DFT results

α-cristobalite SiO2(101) with 4.9 single silanols per nm², band of the symmetric C-H stretch of CH2 bonded to two C (one mode per cell) at the reacting site before the step O-Ru(EtCp)* + N2H4 → O-Ru(NHNH2)* + EtCpH (earlier: Ru(EtCp)(dmpd) binds at O-H and loses dmpd as Hdmpd; dmpd = 2,4-dimethylpentadienyl), 1.6 nm² cell | r2SCAN+rVV10 | average bond length for the stretching mode 1.099 Å | bond-projected interatomic force constant in Cartesian coordinates 28.2 eV/Å²